Compound, Symmetry, Case, Method, Result
paramontroseite vanadium dioxide, Pnma, "Cl replacing O (Cl_O) (site 1 of 2), 1 out of 16", MS-B86bl, density of states N(E) averaged over approximately E_F ± 0.4 eV 0.364 states/eV per atom; spin polarisation of the electronic states near the Fermi level 99.62 %; total spin moment per cell 9 μ_B; largest atomic spin magnetic moment 1.602 μ_B
CaMgLa4Se6, P2/m, -, MS-PBEl, density of states N(E) averaged over approximately E_F ± 0.4 eV 0.369 states/eV per atom